* La5ON4 (I4/m): r2SCAN+rVV10 heat of formation -1.96 eV per atom